## Y atom occupying an Ti site in amorphous TiSi, mean of the per-site values
PBEsol on r²SCAN geometries results
remark: not checked against measurements; a learned potential made the glass; sites were chosen for an easy hop of the host's atom
energy gained on bringing a Ti vacancy from far away to a neighbouring site: 0.51 eV